compound & case & theory & remark & ⁵³Cr A-tensor principal component of smallest magnitude [MHz] & second-strongest principal component of the chromium-53 hyperfine interaction [MHz] & largest-magnitude principal value of the ⁵³Cr hyperfine tensor [MHz] & core spin-polarisation contribution to the ⁵³Cr Fermi contact term [MHz] \\
\hline
A-type lanthanum oxide & Cr replacing La (Cr$_{La}$), charge 0, spin 3/2, about Cs symmetry, nucleus: Cr with 4 O at 1.86 to 1.94 Å, part of the defect and with the most spin & hybrid DFT (HSE06) & transition-metal guests' couplings missed their lab check; the orbital term is left out, and may be large & 26.7 & 27.4 & 30.3 & 52.0 \\